{"formula": "Al2 Ga1 N3", "sg": "Cm", "xc": "a fit to the RPA's screening (on r²SCAN's bands)", "range-separation parameter μ [Å⁻¹]": 1.40}
{"formula": "Br1 Cl2 Si1", "sg": "C2/m", "xc": "a fit to the RPA's screening (on r²SCAN's bands)", "range-separation parameter μ [Å⁻¹]": 1.21}
{"formula": "ordered ZnSiAs₀.₅P₁.₅", "sg": "C2", "xc": "a fit to the RPA's screening (on r²SCAN's bands)", "range-separation parameter μ [Å⁻¹]": 1.25}
{"formula": "ferroelectric LiTaO₃", "xc": "a fit to the RPA's screening (on r²SCAN's bands)", "range-separation parameter μ [Å⁻¹]": 1.40}
{"formula": "Bi1 In1 Te1", "sg": "Pnma", "xc": "a fit to the RPA's screening (on r²SCAN's bands)", "range-separation parameter μ [Å⁻¹]": 1.13}
{"formula": "B1 Br1 N2 Sr2", "sg": "R-3m", "xc": "a fit to the RPA's screening (on r²SCAN's bands)", "range-separation parameter μ [Å⁻¹]": 1.26}